Computed values

Ag segregant at the Ti-terminated Cu(111)/TiN(111) coincidence interface, solute on the most open Cu site, one per 0.66 nm², 4:3 cell match, 30° rotation, TiN strain -2.4% and -2.4%
functional: DFT-r2SCAN
remark: not checked against measurements; an idealized interface, with no sites tried inside the TiN
energy change on moving the solute from a substitutional site in bulk Cu to the segregation site: -0.03 eV

tungsten monocarbide (WC) (P-6m2), isolated 2.98 nm thick (0001) slab, atomic layers: 21, termination: W on both faces
functional: RPBE on rescaled r²SCAN geometries
remark: this method missed its lab check on elements' work functions
work function Φ: 4.86 eV

the aqueous cleavage of the Ge-Si bond of GeH(OH)2-SiH3 (a cluster model of SiGe) by F⁻, 3 further explicit waters, etchant at 1 mol/L, associative path
functional: ωB97M-V/SMD//B3LYP-D4
remark: this method missed its lab check; ωB97M-V's barriers for Ge and SiGe are far above those from measured etch rates
overall free-energy barrier ΔG‡ (25 °C, largest climb from the reactants or any earlier minimum): 131.1 kJ/mol
lg(k/s⁻¹) per bond from Eyring theory at 25 °C and c(etchant) = 1 mol/L: -10.2
log_10 of the per-bond second-order Eyring rate constant (M⁻¹ s⁻¹) at 25 °C in the dilute limit: -10.2

Cl-covered Ir(111) (5.9 Cl atoms per nm² on the terrace), etch step *IrCl3 + *Cl → IrCl4(g) (the Ir is an adatom, and takes Cl from the terrace), 1.02 nm² surface cell
functional: rev-vdW-DF2//r²SCAN+rVV10
remark: not checked against measurements; the open-shell product is less sure
overall barrier height with desorption, max(E<sub>j</sub> − E<sub>i</sub>) for state j after state i: 4.20 eV

F–H bond cleavage in adsorbed HF on Rh(211), leaving F* and H*
functional: optB88-vdW//rev-vdW-DF2
remark: not checked against measurements
surface reaction energy ΔE, each adsorbate in its own cell: -0.65 eV

Pt in place of one Ni atom 0.3 Å below the Ni/Si-terminated NiSi(111) surface, axes b < a < c
functional: r²SCAN+rVV10 on rescaled rev-vdW-DF2 geometries
remark: the same calculation in rev-vdW-DF2 missed its lab check on pure metals
reaction energy for substituting Pt for Ni, consuming solid Pt and forming ferromagnetic solid Ni: -0.81 eV
E<sub>seg</sub> (vs. equivalent site 4.0 Å deep, negative when this site is preferred): -0.55 eV

otherwise H-covered Ge(110), reaction SnH3* → SnH* + H2(g) (elimination from an adsorbed fragment; the group's H leaves with one of its own H atoms) at two bonded surface atoms (Ge-SnH3 and Ge-H), 1.36 nm² cell
functional: ωB97M-V//r²SCAN+rVV10
remark: not checked against measurements; a higher saddle may lie on the way; the surface rearranged as it relaxed
E<sub>act</sub>: 1.68 eV
E<sub>b</sub>,rev referenced to the adsorbed products: 1.09 eV

gaseous C2F6⁺, doublet, cation of: hexafluoroethane
functional: ωB97X-D3(BJ)
C–F bond length: 1.277 Å
internuclear separation R(C–C): 2.108 Å